Calculated properties

Compound	Symmetry	Case	Method	Result	experiment
CrSiSe3	R-3	-	r2SCAN+rVV10	energy cost of exfoliation per unit area (ΔE_exf) 18.4 meV/Å^2; E_exfoliation 62 meV atom⁻¹; monolayer E_vac − E_VBM 6.00 eV; χ (monolayer) 4.38 eV	-
chalcopyrite CdSnP2	I-42d	(101) surface, ending in half a plane of P over Cd, P and Sn, from the bulk band edges	r2SCAN+rVV10	EA 4.08 eV	CdSnP2 (chalcopyrite, I-42d): electron affinity 4.41 eV
triclinic Cu₂C₃S₃(111) slab	P1̄	Cu-terminated, with Cu₂C₆S₆ beneath	r2SCAN	WF 5.13 eV	-
monoclinic Sr₂AlGeP(101̄) slab	P2₁/m	Ge-terminated, with Sr beneath	r2SCAN+rVV10	out-of-plane displacement of outer germanium atoms (positive away from the slab centre) -0.47 angstrom	-
L12 TiAl₃(110) slab	Pm3̄m	terminated by half a plane of TiAl, with 2 Al beneath	r2SCAN	isotropic part of the surface stress tensor (positive for tension) 2.4 N/m	-
orthorhombic CdZnSe₂(110) slab	Pmn2₁	CdZnSe₂-terminated, with CdZnSe₂ beneath, from the bulk band edges	HSE06	EA 4.34 eV	-
hexagonal Sr₄Mn₃Ge₃O₁₅	P6₃/m	-	r2SCAN	magnetisation μ0M 0.38 T; degree of spin polarisation at the Fermi energy 100 %	-
rock-salt TiN	-	Zn–vacancy pair moving on the Ti sublattice	r2SCAN	migration energy (Em) for three-dimensional transport 3.54 eV; highest transition-state energy among solute hops 0.99 eV	-
YWO4	Cmmm	(010) surface, ending in O over YWO2	r2SCAN+U	surface energy per unit area 0.92 J/m²	-
cubic In₃GaO₆	Ia3̄	missing In atom	r2SCAN with HSE06 band edges	(3−/2−) triple acceptor level above the valence band 2.15 eV; (3−/2−) triple acceptor level below the conduction band 0.59 eV	-
SrCu2O3	Cmmm	(101) surface, ending in SrCu2O3 over SrCu2O3	r2SCAN	sphere-integrated magnetisation of the outermost copper atoms 0.31 μB	-
monoclinic SrCuSbOSe₂(101̄) slab	P2₁/m	Cu-terminated, with Se beneath, from the bulk band edges	HSE06	EA 3.19 eV	-